Ba3(BO3)P (P63/mmc), CB electrons | r2SCAN + spin-orbit coupling | Seebeck coefficient at 600 K (doping 1e+18 per cm³): -659 μV/K | Seebeck coefficient at 600 K (doping 1e+19 per cm³): -462 μV/K | Seebeck coefficient at 600 K (doping 1e+20 per cm³): -269 μV/K | Seebeck coefficient at 600 K (doping 1e+21 per cm³): -109 μV/K
CaY2Te4 (P2/m), CB electrons | HSE06 + spin-orbit coupling | Seebeck coefficient at 600 K (doping 1e+18 per cm³): -537 μV/K | Seebeck coefficient at 600 K (doping 1e+19 per cm³): -343 μV/K | Seebeck coefficient at 600 K (doping 1e+20 per cm³): -174 μV/K | Seebeck coefficient at 600 K (doping 1e+21 per cm³): -62 μV/K
ZnCrO4 (Cmcm), electrons | HSE06 + spin-orbit coupling | Seebeck coefficient at 600 K (doping 1e+18 per cm³): -734 μV/K | Seebeck coefficient at 600 K (doping 1e+19 per cm³): -536 μV/K | Seebeck coefficient at 600 K (doping 1e+20 per cm³): -341 μV/K | Seebeck coefficient at 600 K (doping 1e+21 per cm³): -167 μV/K
Ba2SrO3 (P-3m1), holes | r2SCAN + spin-orbit coupling | Seebeck coefficient at 600 K (doping 1e+18 per cm³): 826 μV/K | Seebeck coefficient at 600 K (doping 1e+19 per cm³): 628 μV/K | Seebeck coefficient at 600 K (doping 1e+20 per cm³): 430 μV/K | Seebeck coefficient at 600 K (doping 1e+21 per cm³): 239 μV/K
La3TiAs5 (P63/mcm), CB electrons | HSE06 + spin-orbit coupling | Seebeck coefficient at 600 K (doping 1e+18 per cm³): 18 μV/K | Seebeck coefficient at 600 K (doping 1e+19 per cm³): 18 μV/K | Seebeck coefficient at 600 K (doping 1e+20 per cm³): 19 μV/K | Seebeck coefficient at 600 K (doping 1e+21 per cm³): 20 μV/K
Ca4Bi6O13 (Amm2), CB electrons | HSE06 + spin-orbit coupling | Seebeck coefficient at 600 K (doping 1e+18 per cm³): -598 μV/K | Seebeck coefficient at 600 K (doping 1e+19 per cm³): -399 μV/K | Seebeck coefficient at 600 K (doping 1e+20 per cm³): -202 μV/K | Seebeck coefficient at 600 K (doping 1e+21 per cm³): -37 μV/K
TlErS2 (R-3m), mobile holes (h⁺) | HSE06 | Seebeck coefficient at 600 K (doping 1e+18 per cm³): 461 μV/K | Seebeck coefficient at 600 K (doping 1e+19 per cm³): 267 μV/K | Seebeck coefficient at 600 K (doping 1e+20 per cm³): 104 μV/K
Ta2O5 (C2/m), mobile holes (h⁺) | r2SCAN + spin-orbit coupling | Seebeck coefficient at 600 K (doping 1e+18 per cm³): 752 μV/K | Seebeck coefficient at 600 K (doping 1e+19 per cm³): 554 μV/K | Seebeck coefficient at 600 K (doping 1e+20 per cm³): 357 μV/K | Seebeck coefficient at 600 K (doping 1e+21 per cm³): 172 μV/K